Calculated properties

Within r2SCAN+rVV10, the reaction Sn-O-H* + InMe3 → Sn-O-InMe2* + CH4 (next cycle's ligand exchange; following O-H* + SnCl4 → O-SnCl3* + HCl and then O-SnCl3* + H2O → O-SnCl2(OH)* + HCl and then O-SnCl2(OH)* + H2O → O-SnCl(OH)2* + HCl and then O-SnCl(OH)2* + H2O → O-Sn(OH)3* + HCl; the grafted Sn is bonded to one O and one OH of the surface) on hydroxylated α-cristobalite SiO₂(101) (single silanols, 4.9 OH/nm²) (in-plane supercell area of 1.63 nm²) (remark: not checked against measurements; the starting surface has a lower form) is found to have an adsorption energy before reaction (negative if bound) of -1.03 eV.